Calculated properties

tetragonal Rb₂HgSiSe₄ in I-42m, tetragonal | HSE06 | calculated bandgap 2.78 eV